| Crystal | Symmetry | Case | Functional | Remark | Result |
|---|---|---|---|---|---|
| 2H-WS2 | P63/mmc, hexagonal | nitrogen replacing sulfur (NS), 2H polytype, at the measured lattice, charge -1, C3v symmetry, local vibrational mode: the highest of 3 | r2SCAN | - | isotope shift of the harmonic wavenumber (¹⁵N in place of ¹⁴N at the defect's N) -18.3 cm-1 |
| zinc-blende GaSb | F-43m | interstitial Mn | DD-RSH-CAM | an unsure finite-size correction; a lower state may be missing; spin-orbit coupling matters here, and is left out; a less sure level; may be too deep; less sure for a partly filled d or f shell; a charge may not be stable; this method missed its lab check | transition level above valence band (+1/0) 0.91 eV; transition level below conduction band (+1/0) 0.10 eV |